Al7InN4P4 [#8], +3% biaxial strain in the (010) plane, other dimensions held / PBE / mean distance to the nearest neighbour 2.092 Å / shortest distance from P to its first shell of neighbours 2.355 Å / longest distance from P to its first shell of neighbours 2.468 Å
CaPbHf2O6 [Pmm2] / LAK (remark: doubtful) / hole mass (harmonic mean over directions) 2.199 m_e
H2CoO2 [P-3m1], -0.5% biaxial strain in the (0001) plane / r2SCAN+rVV10 / lattice constant a 3.104 Å / lattice constant c 4.532 Å / density 4.081 g/cm³ / mean distance to the nearest neighbour 1.191 Å / shortest distance from O to its first shell of neighbours 0.968 Å / longest distance from O to its first shell of neighbours 0.968 Å; vs experiment: unstrained H2CoO2 (β, C6 type, P-3m1): density 3.81 g/cm³; unstrained H2CoO2 (β, CdI2 type, P-3m1): a = 3.173, c = 4.64 Å (X-ray diffraction)
tantalum platinum telluride (TaPtTe4) [#10] / PBE+D3(BJ) / mean distance from the Te site to its 3 nearest neighbours 2.753 Å